Computed values

formula	system	method	remark	r‡(Co–O) for the reacting atoms [Å]	r‡(Co–C) for the reacting atoms [Å]
methyl-functionalized amorphous SiO2 (model of SiOCH) with 2.8 Si-CH3/nm² and 1.4 OH/nm²	reaction CCTBA → Co2(CO)5(C6H10)* + CO (CCTBA = dicobalt hexacarbonyl tert-butylacetylene) at a full inhibitor layer of (dimethylamino)trimethylsilane (bound by SiMe3(NMe2) + H* → SiC3H9* + C2H7N; 0.7 per nm²), supercell area of 1.45 nm²	r2SCAN+rVV10	one patch of a glass that a learned potential made; the slab may have a lower form	2.21	2.64